First-principles data

Ba2Ge3O8 in C2/m by r²SCANh => electronic dielectric constant 3.46, lowest optical phonon frequency ω_opt(Γ) -86 cm⁻¹, maximum zone-center phonon frequency with LO-TO splitting 749 cm⁻¹
orthorhombic ordered ZrSn0.5Si1.5 in C2221 by r²SCAN => TDDFT absorption depth at 30.4 nm 14.8 nm, TDDFT absorption depth at 58.4 nm 81.5 nm, R(30.4 nm) from TDDFT 1.12 %, R(58.4 nm) from TDDFT 4.3 %